Cu2BiMnSe4 [I-42m, #121] | DFT-HSE06 | largest spin moment on one atom: 4.280 μB
Cr3Zn3O8 [R-3m] | DFT-HSE06 | largest spin moment on one atom: 2.693 μB
2H-tantalum disulfide | GW (G₀W₀@PBE) | calculated band gap: 0.00 eV
Hg2SeTe [P-4m2, #115], P-4m2 ordering, 67% unlike pairs | TM (remark: doubtful: it includes the strain energy of another functional's geometry) | energy relative to the P-4m2 order with 33% unlike pairs: 2.720 meV/atom
K2NiF4-type calcium orthogermanate [I4/mmm, #139] | DFT-HSE06 | onset of strong absorption (10 per μm): 6.531 eV | reflectance at 589 nm: 8.626 % | refractive index at 589 nm: 1.832 | extinction coefficient at 589 nm: 0.000 | refractive index at 193 nm: 2.197 | extinction coefficient at 193 nm: 0.129
CaRhCoP2 [I-4m2, #119], at p = 4 GPa | DFT-PBEsol | net moment: 0.08 μB/atom
PdO2F [C222_1, #20], under biaxial strain of -1.5% in the (010) plane | DFT (LDA) | density of states within about 0.2 eV of the Fermi level: 0.475 states/eV per atom
cadmium diarsenide [I4_122, #98], under biaxial strain of -1.6% in the (100) plane | DFT-PBEsol | volume: 24.3 Å³/atom
Cr2MoZn12 [I4/m, #87] | DFT (LDA) (remark: doubtful: it includes the strain energy of another functional's geometry) | energy of formation: 0.14 eV/atom
CaSb4 [P2_1/c, #14] | DFT-r2SCAN | calculated smallest direct gap: 0.740 eV
BaTa2Se2S4 [Cm, #8], at p = 2 GPa | DFT-HSE06 | mean electron mass: 1.10 m_e
CsBH2F2 [P-4m2, #115], Pmm2 ordering, 0% unlike pairs | DFT-HSE06 | volume: 18.5 Å³/atom
Ti2Zr2O [P4/mmm], on the lattice of Hf2Zr2O | DFT (LDA) | density of states within about 0.2 eV of the Fermi level: 1.039 states/eV per atom
Hf4Ni3Zn [P4/mmm] | vdW-DF-cx | volume: 15.9 Å³/atom
CBrN [Imm2, #44] | PET-MAD-S 1.6+D3(BJ) (machine-learned potential) | lowest optical phonon at the zone centre (negative if imaginary): 95.37 cm⁻¹
MgYNi4 [F-43m, #216] | DFT-r2SCAN | density of states within about 0.2 eV of the Fermi level: 0.760 states/eV per atom
carbon dioxide [P4_2/mnm, #136], at p = 0.5 GPa | revTPSS (remark: doubtful) | hole mass (harmonic mean over directions): 3.277 m_e
antimony oxybromide [P4/nmm, #129], (001) in-plane biaxial strain of +4.5%, no out-of-plane cell relaxation | r²SCAN+rVV10 | mean electron mass: 0.34 m_e
Ca2Au2Cd3 [C2/m, #12] | DFT-r2SCAN | density: 8.203 g/cm³ | mean distance to the nearest neighbour: 2.918 Å | lattice constant a: 10.40 Å | lattice constant b: 4.511 Å | lattice constant c: 7.477 Å | β of the conventional cell: 110.6 °
FeNiF6 [R-3], at 4 GPa | DFT-HSE06 | net moment: 0.75 μB/atom
Pb3Cd2Te5 [R-3m] | DFT-HSE06 | calculated smallest direct gap: 1.297 eV
CsSrCaO6Br [R3], on the lattice of CsSrCaO6I | DFT-PBEsol (remark: doubtful) | hole mass (harmonic mean over directions): 4.269 m_e
Cs5AuO2Te [P4/mmm, #123], +1.5% uniaxial deformation along [001], cell otherwise fixed | DFT-PBEsol | onset of strong absorption (10 per μm): 2.563 eV | reflectance at 589 nm: 16.31 % | refractive index at 589 nm: 2.353 | extinction coefficient at 589 nm: 0.058 | refractive index at 193 nm: 1.555 | extinction coefficient at 193 nm: 1.068
neptunium monophosphide [Fm-3m, #225] | DFT-PBEsol | lattice constant a: 5.521 Å | density: 10.58 g/cm³ | mean distance to the nearest neighbour: 2.760 Å | shortest distance from Np to another atom: 2.760 Å; vs lab value: a = 5.615 Å (NaCl type)
copper(II) hexafluorozirconate [I4/m, #87] | OFR2 | largest spin moment on one atom: 0.782 μB
TiFeAs [P-62m, #189] | DFT-PBEsol | density of states within about 0.2 eV of the Fermi level: 0.836 states/eV per atom | shear modulus (Hill average): 104.6 GPa | Young's modulus (Hill average): 268.4 GPa | elastic constant C11: 341.7 GPa | elastic constant C12: 127.2 GPa | elastic constant C13: 146.7 GPa
Ta2MnPt9 [P4/mmm, #123] | DFT-r2SCAN | energy of formation: -0.69 eV/atom
Ti3ZrNb2GeSi2 [Amm2, #38] | PET-MAD-S 1.6 (machine-learned potential) | energy of formation: -0.73 eV/atom
Au5Zn3 [P4/mmm] | DFT-PBEsol | volume: 15.7 Å³/atom
Nb5B6 [Cmmm, #65], under biaxial strain of -1.6% in the (100) plane | PET-OMAD-S (machine-learned potential) | volume: 10.4 Å³/atom
vanadium monoxide [R-3m, #166], C2/m starting geometry | RPA@r²SCAN | energy relative to the R-3m structure: -0.54 meV/atom
Sr2FeCuP2 [P-6m2, #187] | PET-OMat-S (machine-learned potential) (remark: not the ground state) | volume: 21.0 Å³/atom